Computed values

- K3La2InS6 [No. 12]: DFT-HSE06 theoretical E_gap 2.94 eV
- MoNiRhPt [No. 119]: DFT-r2SCAN unscreened Drude plasma frequency ħω_p 5.12 eV, lowest bare plasma energy over all polarisations 5.00 eV, solar absorptance αs (opaque) 34 %, T_lum (film thickness 10 nm) 7 %, hyperbolic bandwidth 0.00 eV, average interband ε₂ between 800 and 2500 nm 47
- Rb4Ag3F10 [I4/mmm]: DFT-r2SCAN degree of spin polarization of the current -16 %
- SrCu4TiO(PO4)4 [P4212]: r²SCAN+U enthalpy of formation -2.27 eV atom⁻¹
- Na2YbMoO4(PO4) [No. 73]: DFT-r2SCAN minimum phosphorus–oxygen bond distance d_min 1.53 Å, minimum molybdenum–oxygen bond distance d_min 1.75 Å, minimum ytterbium–oxygen bond distance d_min 2.24 Å, minimum sodium–oxygen bond distance d_min 2.28 Å
- Ir4Zn2SnGe [No. 123]: DFT-r2SCAN G-modulus 77.8 GPa, Young's modulus of elasticity 210 GPa, transverse contraction ratio 0.35, volumetric mass density 15.6 g/cc, bulk modulus of elasticity 230 GPa, AU 0.61
- Fr2VSe3 [No. 63]: r²SCAN+rVV10 average partial charge on francium by Bader partitioning 0.80 e, average partial charge on vanadium by Bader partitioning 1.44 e, average partial charge on selenium by Bader partitioning -1.01 e
- Ba3Y4Te8 [No. 12]: DFT-HSE06 bandgap calculated with spin–orbit coupling (SOC) 0.00 eV
- Hf5Ru6Al [No. 71]: DFT-r2SCAN unscreened Drude plasma frequency ħω_p 3.83 eV, lowest bare plasma energy over all polarisations 3.61 eV, ħω of the lowest plasmon 15.56 eV, solar absorptance αs (opaque) 50 %, T_lum (film thickness 10 nm) 22 %, hyperbolic bandwidth 0.00 eV
- BaSrLaNbO6 [No. 16]: DFT-r2SCAN enthalpy of formation -3.27 eV atom⁻¹
- MgIr [No. 12]: DFT-r2SCAN electric field gradient Vzz at Mg -1.35 ×10²¹ V/m², electric field gradient asymmetry η at the magnesium nucleus 0.30, magnitude of CQ(Mg) 6.49 MHz, highest nuclear quadrupole resonance frequency of magnesium 1.91 MHz
- C13H13BrN2O2 [No. 4]: r²SCAN+rVV10 electron band mass 3.30 m_e